Simulation summary

1. Be1 H2 (space group No. 122): r²SCAN lattice constant a 4.000 angstrom, c 6.046 angstrom, crystallographic density D_x 0.757 g cm⁻³, nearest-neighbor distance averaged over all atoms 1.426 angstrom, minimum first-shell coordination distance d_min of H 1.426 angstrom, longest H bond length in the first coordination shell 1.426 angstrom; vs experimental value: Be1 H2 (amorphous): density 0.65 g/cm³ (298 K)